Simulation summary

At the DFT-r2SCAN level, Rh4Ir5 [Immm] shows a ρλ along the worst axis of 5.04 ×10⁻¹⁶ Ω m².
According to DFT-r2SCAN, Sc4ZrN5 [Immm] has a ρλ along the worst axis of 28.6 ×10⁻¹⁶ Ω m².
At the DFT-r2SCAN level, YZrCu4 [Pmmm] shows a ρλ along the worst axis of 11.8 ×10⁻¹⁶ Ω m².
At the DFT-r2SCAN level, Ni₅P₂ [Ibam, orthorhombic] shows a ρλ along the worst axis of 16.7 ×10⁻¹⁶ Ω m².
According to DFT-r2SCAN, Ca₆In₅N [R-3c, rhombohedral] has a ρλ along the worst axis of 46.8 ×10⁻¹⁶ Ω m².
At the DFT-r2SCAN level, La₂Ta₂O₅Se₂ [I4/mmm, tetragonal] shows a ρλ along the worst axis of 165 ×10⁻¹⁶ Ω m² and a spin polarization of the current of 41 %.
At the DFT-r2SCAN level, MgCoSn₄ [P4/mmm, tetragonal] shows a ρλ along the worst axis of 20.1 ×10⁻¹⁶ Ω m².
At the DFT-r2SCAN level, Ti₄Rh₂Zn₃ [C2/m, monoclinic] shows a ρλ along the worst axis of 35.6 ×10⁻¹⁶ Ω m².